First-principles data

Crystal  Case  Theory  Remark  log₁₀ of the rate of crossing the barrier from the gas, per free site, in s⁻¹, at p = 1 Torr and T = 400 °C  log₁₀ of the rate of crossing the barrier from the gas, per free site, in s⁻¹, at p = 1 Torr and T = 600 °C  log₁₀ of the rate of crossing the barrier from the gas, per free site, in s⁻¹, at p = 1 Torr and T = 800 °C  log₁₀ of the rate of crossing the barrier from the gas, per free site, in s⁻¹, at p = 1 Torr and T = 1000 °C  Common logarithm of the rate constant in s⁻¹ for the adsorbed reactant to cross the barrier at 400 °C  Common logarithm of the rate constant in s⁻¹ for the adsorbed reactant to cross the barrier at 600 °C
otherwise H-saturated Si(001)(2×1)  reaction SiH4(g) → SiH3* + H* (dissociative adsorption) at the two atoms of one dimer (bare Ge and bare Ge), 2.36 nm² surface cell  transition-state theory on ωB97M-V//r2SCAN+rVV10 with a CCSD(T) cluster correction  r2SCAN+rVV10 missed its lab check on barriers  0.3  1.0  1.5  1.9  7.5  8.5